Simulation summary

- monoclinic BaCO3 (space group P21/m): PBEsol low-frequency dielectric constant 8 [experiment: BaCO3 (witherite, Pnma): static permittivity = 8.53 (at 1 MHz)]
- CsHS (space group P21/m), +1% biaxial strain in the (010) plane, other dimensions held: PBEsol low-frequency dielectric constant 12
- In3Ga2AlP6 (space group C222): PBEsol (remark: doubtful) low-frequency dielectric constant 13
- MgCd2ZnSe4 (space group P-42m): PBEsol (remark: doubtful) low-frequency dielectric constant 10
- wurtzite MgSe (space group P63mc), biaxial ε∥ = -1%, (0001) plane: PBEsol+D3(BJ) low-frequency dielectric constant 7
- RbSc2Cl7 (space group Cmmm): r2SCAN+D3(BJ)-ATM low-frequency dielectric constant 13
- KYS2 (space group R-3m), biaxial ε∥ = +1%, (11-20) plane: r2SCAN low-frequency dielectric constant 11
- MgSnF6 (space group Fm-3m), pressurized to 4 GPa: r2SCAN low-frequency dielectric constant 5
- ZnS (space group P42/mnm): r2SCAN low-frequency dielectric constant 8 [experiment: ZnS (sphalerite, F-43m): static permittivity = 8.32 (single crystal, clamped (constant strain))]
- ordered MgS0.2Se0.8 (space group I4/mmm), biaxial ε∥ = +1.5%, (001) plane: PBEsol low-frequency dielectric constant 22
- Rb2PbCl6 (space group P-3m1): PBEsol (remark: doubtful) low-frequency dielectric constant 9
- CsBiO2 (space group C2/c): r2SCAN+D3(BJ) low-frequency dielectric constant 11
- CsIF (space group I4/mmm): PBEsol low-frequency dielectric constant 11
- Rb2Li2PtO4 (space group C2/m), on the lattice of K2Li2PtO4: r2SCAN low-frequency dielectric constant 8
- Ba4SeTe3 (space group Pmmm): r2SCAN low-frequency dielectric constant 13
- rocksalt AgCl, -0.8% [111] uniaxial strain: PBEsol low-frequency dielectric constant 12 [experiment: unstrained AgCl (rock salt (B1), Fm-3m): static permittivity = 12.3 (at 1 MHz)]